With r²SCAN, we obtain for TiNb$_{14}$Al in P4/mmm an interband ε2 (3 eV) of 18 and an interband ε2 (5 eV) of 17.
With r²SCAN, we obtain for SrCaPd in Pnma a mean Bader charge (Sr) of 1.15 e, a mean Bader charge (Ca) of 1.22 e and a mean Bader charge (Pd) of -2.38 e.